Si–N bond cleavage in water of the SiON model cluster Si(OSiH₃)₂(NH₂)–NHSiH₃ by HF with added H₃PO₄, 3 additional explicit water molecules, 1 M preassociated etchant, associative pathway | ωB97M-V/C-PCM//B3LYP-D4 (remark: this method missed its lab check; probably overstates the barrier, as another protonated group would leave first; ωB97M-V's Si-N barriers are far below those from measured etch rates) | Δ‡G at 25 °C (greatest increase from the reactants or any preceding local minimum): 74.9 kJ mol⁻¹ | per-bond log10 TST rate (rate in s⁻¹) for 1 M preassociated etchant at T = 25 °C: -0.3
aqueous [Ba(OH)(H₂O)₆]⁺ ion, capped trigonal prism, S = 0 | B3LYP-D4/C-PCM with 12 explicit outer waters | average Ba–OH bond length: 2.663 Å | d_avg(Ba–OH₂): 2.838 Å | number of H-bonds donated to outer-shell waters: 11 | number of hydrogen bonds accepted from outer-sphere water molecules: 7
GaN(0001), with OH on three in four of the top Ga atoms and H2O on the rest, etch step *Ga + *OH + HBr(g) → *Ga-Br + H2O(g) (HBr turning OH into H2O), 1.05 nm² cell | r2SCAN+rVV10 (remark: not checked against measurements; a better way to the gas may need less; a higher saddle may lie on the way; other bonds change too; the polar slab has an unscreened field; the saddle covers only a later part of the step; the saddle may be that of another motion; the surface is metastable, as it has a lower form) | overall energy barrier, desorption included (largest energy rise from any state to any later state): 0.39 eV
amorphous GaZnO_x (Ga/Zn = 2/1), O atom (bonded to 1 Ga and 2 Zn; 3.82 Å from the defect) at an O vacancy (charge 0; the missing O was bonded to 3 Ga; nearest metals Ga at 1.6 Å, Ga at 1.7 Å, Zn at 3.4 Å, Zn at 3.4 Å and Ga at 3.5 Å) | r2SCAN (remark: not checked against measurements; a learned potential made the glass; includes a lasting rearrangement of the glass; with the core hole its sign may differ) | initial-state oxygen 1s core-electron binding energy minus its mean value in the film without defects: -0.80 eV | change in the atom's initial-state O 1s binding energy on introducing the defect: -0.04 eV